Simulation summary

omega-phase zirconium, (0001) slab, 8.4 Å thick film by DFT-PBE → work function 3.42 eV [observed: Zr (P63/mmc): work function = 3.9 eV (thermionic emission)]